Simulation summary

Compound, System, Functional, Remark, Result
InGaZnO4 in the amorphous phase, "Zn atom (bonded to 4 O; 3.66 Å from the defect) at an O vacancy with one H 4.0 Å away (charge -1; as H on metal; the missing O was bonded to 1 In, 1 Ga and 1 Zn; the metals nearest to the vacant site are Ga at 1.4 Å, In at 1.7 Å, Zn at 2.2 Å, Zn at 3.3 Å and In at 3.5 Å)", r²SCAN, "such values missed their lab check; a learned potential made the glass; metals trap two of the electrons, and in HSE06 such forms are almost never as stable as charge +1", quadrupole coupling C_Q of ⁶⁷Zn -22.9 MHz; field-gradient asymmetry η 0.85
amorphous Ga-Zn oxide (Ga:Zn = 1:5), "Zn atom (bonded to 3 O and 1 H; to 4 O without the defect; 1.89 Å from the defect) at an O vacancy holding one H (charge +1; as H on metal; the missing O was bonded to 2 Ga and 1 Zn; nearest metals Ga at 1.7 Å, Zn at 2.0 Å, Ga at 2.9 Å, Zn at 3.1 Å and Ga at 3.4 Å)", HSE06 on r2SCAN geometries, such values missed their lab check; a learned potential made the glass, quadrupole coupling C_Q of ⁶⁷Zn 27.0 MHz
"In-Ga-Zn oxide (amorphous, 3:2:1 metal atomic ratio)", "Zn atom (bonded to 4 O; to 5 O without the defect; 2.43 Å from the defect) at interstitial H (charge +1; as a hydroxyl; nearest metals Zn at 2.4 Å, Ga at 2.5 Å, Zn at 2.5 Å, In at 2.9 Å and In at 3.1 Å)", HSE06 on r2SCAN geometries, such values missed their lab check; a learned potential made the glass, quadrupole coupling C_Q of ⁶⁷Zn 34.0 MHz
"In-Ga-Zn oxide (amorphous, 2:1:3 metal atomic ratio)", "Zn atom (bonded to 4 O; 3.79 Å from the defect) at an O vacancy with one H 2.2 Å away (charge -1; as H on metal; the missing O was bonded to 1 Ga and 2 Zn; the metals nearest to the vacant site are In at 1.6 Å, In at 1.8 Å, Ga at 2.5 Å, Zn at 2.6 Å and Zn at 3.2 Å)", HSE06 on r2SCAN geometries, "such values missed their lab check; a learned potential made the glass; the structure isn't a minimum in HSE06; metals trap two of the electrons, and in HSE06 such forms are almost never as stable as charge +1; includes a lasting rearrangement of the glass", quadrupole coupling C_Q of ⁶⁷Zn 28.2 MHz
"indium zinc oxide (amorphous, 1 In per 5 Zn)", "Zn atom (bonded to 5 O; 3.14 Å from the defect) at interstitial H (charge -1; as H on metal; nearest metals In at 1.8 Å, Zn at 2.7 Å, In at 2.8 Å, Zn at 2.9 Å and Zn at 2.9 Å)", HSE06 on r2SCAN geometries, such values missed their lab check; a learned potential made the glass; usually not the lowest form at this charge; includes a lasting rearrangement of the glass, quadrupole coupling C_Q of ⁶⁷Zn 15.0 MHz
"indium zinc oxide (amorphous, 1 In per 2 Zn)", "Zn atom (bonded to 5 O at 1.89 to 2.25 Å), no defects, quench #4", LAK on r2SCAN geometries, such values missed their lab check; a learned potential made the glass, quadrupole coupling C_Q of ⁶⁷Zn -32.4 MHz
"In-Ga-Zn oxide (amorphous, 5:1:6 metal atomic ratio)", "Zn atom (neighbours O at 1.90, 1.94 and 1.99 Å; H at 1.81 Å; nearest metal Zn at 2.88 Å; 1.74 Å from the defect) at an O vacancy holding one H (charge +1; as H on metal; the missing O was bonded to 2 In and 2 Zn; nearest metals Zn at 1.7 Å, In at 2.0 Å, In at 2.6 Å, Zn at 2.8 Å and Zn at 3.0 Å)", HSE06 on r2SCAN geometries, such values missed their lab check; a learned potential made the glass, quadrupole coupling C_Q of ⁶⁷Zn 26.2 MHz; field-gradient asymmetry η 0.22
"In-Ga-Zn oxide (amorphous, 2:1:2 metal atomic ratio)", "Zn atom (bonded to 5 O; to 4 O without the defect; 2.52 Å from the defect) at interstitial H (charge +1; as a hydroxyl; nearest metals Zn at 2.4 Å, Zn at 2.5 Å, Zn at 2.5 Å, In at 2.6 Å and In at 3.0 Å)", r²SCAN, such values missed their lab check; a learned potential made the glass; includes a lasting rearrangement of the glass, quadrupole coupling C_Q of ⁶⁷Zn -12.5 MHz; field-gradient asymmetry η 0.30
"indium zinc oxide (amorphous, 1 In per 3 Zn)", "Zn atom (bonded to 4 O; 3.49 Å from the defect) at an O vacancy with one H 3.5 Å away (charge -1; as H on metal; the missing O was bonded to 1 In and 3 Zn; the metals nearest to the vacant site are Zn at 1.5 Å, Zn at 2.0 Å, Zn at 2.1 Å, In at 2.1 Å and In at 3.5 Å)", r²SCAN, "such values missed their lab check; a learned potential made the glass; it may ionize in a larger cell; metals trap two of the electrons, and in HSE06 such forms are almost never as stable as charge +1", quadrupole coupling C_Q of ⁶⁷Zn 20.3 MHz; field-gradient asymmetry η 0.50
"indium zinc oxide (amorphous, 1 In per 1 Zn)", "Zn atom (bonded to 4 O; 2.94 Å from the defect) at interstitial H (charge -1; as H on metal; nearest metals In at 1.8 Å, In at 2.7 Å, Zn at 2.9 Å, In at 2.9 Å and Zn at 3.5 Å)", HSE06 on r2SCAN geometries, such values missed their lab check; a learned potential made the glass; the structure isn't a minimum in HSE06; usually not the lowest form at this charge, quadrupole coupling C_Q of ⁶⁷Zn 24.4 MHz
"In-Ga-Zn oxide (amorphous, 5:1:3 metal atomic ratio)", "Zn atom (bonded to 4 O; 2.71 Å from the defect) at an O vacancy with one H 3.0 Å away (charge -1; as H on metal; the missing O was bonded to 1 Ga and 2 Zn; the metals nearest to the vacant site are Ga at 1.6 Å, Zn at 1.7 Å, Zn at 2.0 Å, Zn at 3.0 Å and Zn at 3.2 Å)", LAK on r2SCAN geometries, "such values missed their lab check; a learned potential made the glass; it may ionize in a larger cell; metals trap two of the electrons, and in HSE06 such forms are almost never as stable as charge +1", quadrupole coupling C_Q of ⁶⁷Zn 25.0 MHz
amorphous In-Ga-Zn oxide (In:Ga:Zn = 1:1:4), "Zn atom (bonded to 5 O; to 4 O without the defect; 2.51 Å from the defect) at interstitial H (charge +1; as a hydroxyl; nearest metals Zn at 2.4 Å, Zn at 2.5 Å, Zn at 2.5 Å, Zn at 2.7 Å and In at 3.2 Å)", LAK on r2SCAN geometries, "such values missed their lab check; a learned potential made the glass; the sign means little, as η is near 1", quadrupole coupling C_Q of ⁶⁷Zn 17.9 MHz
amorphous In-Ga-Zn oxide (In:Ga:Zn = 1:4:1), "Zn atom (bonded to 4 O at 1.89 to 2.15 Å), defect-free, quenched sample 5", r2SCAN with semicore states, such values missed their lab check; a learned potential made the glass, quadrupole coupling C_Q of ⁶⁷Zn -30.3 MHz
amorphous Ga-Zn oxide (Ga:Zn = 2:1), "Zn atom (bonded to 3 O; 3.89 Å from the defect) at an O vacancy holding two H (charge +2; as one H on metal and a hydroxyl; the missing O was bonded to 2 Ga and 1 Zn; nearest metals Ga at 1.8 Å, Ga at 1.9 Å, Zn at 3.2 Å, Ga at 3.4 Å and Ga at 3.5 Å)", r²SCAN, such values missed their lab check; a learned potential made the glass, quadrupole coupling C_Q of ⁶⁷Zn 43.9 MHz; field-gradient asymmetry η 0.32
"gallium zinc oxide (amorphous, 1 Ga per 1 Zn)", "Zn atom (bonded to 4 O; 1.91 Å from the defect) at an O vacancy (charge +2; the missing O was bonded to 1 Ga and 2 Zn; nearest metals Zn at 1.9 Å, Ga at 2.4 Å, Zn at 2.4 Å, Ga at 2.7 Å and Zn at 2.8 Å)", LAK on r2SCAN geometries, "such values missed their lab check; a learned potential made the glass; the sign means little, as η is near 1", quadrupole coupling C_Q of ⁶⁷Zn 15.9 MHz
"indium zinc oxide (amorphous, 2 In per 1 Zn)", "Zn atom (bonded to 4 O at 1.93 to 2.03 Å) (the higher in coupling of 2 such), no defects, quench #4", LAK on r2SCAN geometries, "such values missed their lab check; a learned potential made the glass; the sign means little, as η is near 1", quadrupole coupling C_Q of ⁶⁷Zn 17.1 MHz